When HfTi3O8 (C222) is calculated with LAK (remark: doubtful: it includes the strain energy of another functional's geometry), the energy of mixing from TiO2 and HfO2 in the I41/amd structure is 13.63 meV/atom.